1. CaO₃Sn (100) surface [Pnma, No. 62], 11.4 Å thick: r²SCAN+rVV10 calculated band gap Eg 2.17 eV; vs experiment: bulk CaO3Sn (orthorhombic perovskite, Pnma): band gap 4.4 eV
2. CoFe₂Ni₂Pd, (100) surface slab, ca. 11 Å thick, in the ordered crystal's own setting, outermost Ni sites occupied by Ir: HSE12s calculated band gap Eg 0.00 eV
3. AsS₂Se₃Zr₄ [C2/m, No. 12]: HSE12s calculated band gap Eg 0.00 eV
4. Br₄CaRb₂ (110) surface [C2/m, No. 12], 8.2 Å thick: HISS calculated band gap Eg 5.75 eV
5. CoHO₂ (10-10) surface [R-3m, No. 166], 8.2 Å thick: HISS calculated band gap Eg 0.00 eV
6. MoN₇Ti₄Zr₂ [C2/m, No. 12]: DFT-r2SCAN calculated band gap Eg 0.00 eV
7. HfTe [P4/nmm], sheet, 3 layers: rVV10 calculated band gap Eg 0.00 eV
8. Rb [I4/mmm]: HISS calculated band gap Eg 0.00 eV; vs experiment: Rb (phase not stated): band gap 0 eV (a metal, no gap)
9. PdAu2Cu2Zn2 [C2/m], (001) surface, 18.8 Å film: DFT-PBEsol calculated band gap Eg 0.00 eV
10. Cu₃Si, (0001) surface slab, roughly 8 angstroms thick: BLYP calculated band gap Eg 0.00 eV
11. CdTe₂Zn (110) surface [Pmc2₁, No. 26], 7.7 Å thick: HSE12 calculated band gap Eg 2.63 eV
12. CoFeNi, (001) surface slab, ca. 11 Å thick, in the ordered crystal's own setting, outermost Fe sites occupied by Mn: HISS calculated band gap Eg 0.00 eV